Computed values

We ran HISS on Ga₃Rh₂IrFe₃Ti₂Hf (No. 8) (remark: doubtful: it includes the strain energy of another functional's geometry) and found that its energy of mixing from HfTi2Fe3Rh3Ga3 and HfTi2Fe3Ir3Ga3 in the Imm2 structure is -1.558 meV/atom.